First-principles data

Crystal  Space group  Case  experiment  Theory  Result
HfZr2CN2  P-3m1  -  -  GGA-PBEsol  lattice constant a 3.238 Å; lattice constant c 7.924 Å; density 9.252 g/cm³; mean distance to the nearest neighbour 2.260 Å; shortest distance between two atoms 2.241 Å
Pt-Ga-Sn compound Pt₆GaSn  P4/mmm  point defect In_Sn, 1 out of 4  -  GGA-PBE  lattice constant a 4.001 Å; lattice constant c 7.992 Å; mean distance from the doped site to its 12 nearest neighbours 2.864 Å; change in volume per atom -0.155 %
D022 TaAl3  I4/mmm  Zn substituting for Al (site 1 of 2), 6.67% Zn  -  GGA-PBEsol  lattice constant a 3.825 Å; lattice constant c 8.516 Å; mean distance from the doped site to its 12 nearest neighbours 2.804 Å; change in volume per atom -0.154 %
PtGe₂ (platinum germanide)  Pnnm  point defect Ga_Ge, 25% Ga-doped, under +1% (100) epitaxial strain  -  GGA-PBE  lattice constant a 5.822 Å; lattice constant b 6.344 Å; lattice constant c 3.009 Å; mean distance from the doped site to its 4 nearest neighbours 2.593 Å; change in volume per atom 0.918 %
SbVS₄  P6̄m2  point defect Hf_V, 1 out of 4  -  PBE+D3(BJ)  lattice constant a 3.402 Å; lattice constant c 11.86 Å; mean distance from the doped site to its 6 nearest neighbours 2.538 Å; change in volume per atom 2.953 %
matlockite-type SrFCl  P4/nmm  point defect O_F, dopant: O, 12.5%  -  r²SCAN  lattice constant a 4.161 Å; lattice constant c 6.912 Å; mean distance from the doped site to its 4 nearest neighbours 2.521 Å; change in volume per atom 0.601 %
Mo₂SSe₂Te  P3m1  point defect Sb_Mo (next to 3 S and 3 Te), dopant: Sb, 25%  -  PBE+D3(BJ)  lattice constant a 3.316 Å; lattice constant c 13.39 Å; mean distance from the doped site to its 6 nearest neighbours 2.949 Å; change in volume per atom 6.115 %
Mg4ZnO5  R-3m  N substituting for O (site 3 of 3), 1 in 20  -  GGA-PBEsol  lattice constant a 2.987 Å; lattice constant c 36.66 Å; mean distance from the doped site to its 6 nearest neighbours 2.111 Å; change in volume per atom 0.332 %
cubic perovskite CsCdF₃  -  -  a = 4.465 Å (cubic perovskite)  GGA-PBE  lattice constant a 4.559 Å
BeZnO₂ (beryllium zinc oxide)  P3m1  -  -  GGA-PBE  lattice constant a 2.967 Å; lattice constant c 5.010 Å
Tl₂Ga₂Se₃Te  R3m  point defect Sb_Se (site 3 of 3), dopant: Sb, 16.7%  -  r2SCAN+D3(BJ)  lattice constant a 4.033 Å; lattice constant c 49.01 Å; mean distance from the doped site to its 3 nearest neighbours 2.605 Å; change in volume per atom 0.325 %
ZnHgSTe  R3m  -  -  r²SCAN  lattice constant a 4.265 Å; lattice constant c 20.68 Å; density 6.506 g/cm³; mean distance to the nearest neighbour 2.464 Å; mean distance from Zn to its 4 nearest neighbours 2.548 Å
V₆Ni₁₆Si₇ G-phase  -  point defect Sb_Si (site 2 of 2), 1 out of 7  -  GGA-PBE  lattice constant a 11.20 Å; mean distance from the doped site to its 8 nearest neighbours 2.386 Å; change in volume per atom 3.914 %
ordered Ge₀.₃Si₀.₇  Cm  -  -  GGA-PBE  lattice constant a 6.809 Å; lattice constant b 3.933 Å; lattice constant c 16.17 Å
B1 AlAs  -  -  -  r²SCAN  lattice constant a 5.259 Å
Na₂Zn₂S₃ (sodium zinc sulfide)  P2₁/c  point defect Li_Na, 1 out of 8  -  GGA-PBEsol  lattice constant a 6.871 Å; lattice constant b 7.007 Å; lattice constant c 6.842 Å; mean distance from the doped site to its 3 nearest neighbours 2.499 Å; change in volume per atom -1.974 %
Mg₃Cd₂ZnSe₆ (magnesium cadmium zinc selenide)  Cm  point defect P_Se (site 5 of 6), dopant: P, 16.7%  -  GGA-PBEsol  lattice constant a 15.39 Å; lattice constant b 4.122 Å; lattice constant c 10.13 Å; mean distance from the doped site to its 4 nearest neighbours 2.509 Å; change in volume per atom -1.356 %
Ru-Cu-Al compound RuCuAl₄  R3̄m  point defect Cd_Al (4-fold site), 1 out of 16  -  GGA-PBEsol  lattice constant a 4.091 Å; lattice constant c 20.44 Å; mean distance from the doped site to its 4 nearest neighbours 2.607 Å; change in volume per atom 1.379 %
β-tin Si  I41/amd  In substituting for Si, 2.08% In  -  GGA-PBEsol  lattice constant a 4.797 Å; lattice constant c 2.658 Å; mean distance from the doped site to its 6 nearest neighbours 2.762 Å; change in volume per atom 1.693 %
ordered Sc₀.₆In₀.₄N  C2/m  -  -  GGA-PBEsol  lattice constant a 10.63 Å; lattice constant b 3.216 Å; lattice constant c 7.820 Å
ZnScAlO₄ (zinc scandium aluminum oxide)  Imma  -  -  r²SCAN  lattice constant a 5.839 Å; lattice constant b 6.059 Å; lattice constant c 8.416 Å; density 4.491 g/cm³; mean distance to the nearest neighbour 1.956 Å; mean distance from Sc to its 6 nearest neighbours 2.077 Å
BiOBr  -  point defect Zn_Bi in a sheet, 1 out of 8  -  GGA-PBEsol  lattice constant a 3.856 Å; height between the outermost atoms 5.678 Å; mean distance from the doped site to its 4 nearest neighbours 2.026 Å; change in area per atom -1.799 %
ordered W₀.₅Mo₀.₅N  Pnnm  -  -  LDA  lattice constant a 4.874 Å; lattice constant b 5.662 Å; lattice constant c 2.811 Å; density 13.18 g/cm³; mean distance to the nearest neighbour 2.151 Å; shortest distance between two atoms 2.151 Å
Sn₃N₄ (tin nitride)  P31c  point defect C_N (site 4 of 4), 1 out of 16  -  r²SCAN  lattice constant a 9.151 Å; lattice constant c 6.582 Å; mean distance from the doped site to its 3 nearest neighbours 2.111 Å; change in volume per atom 0.652 %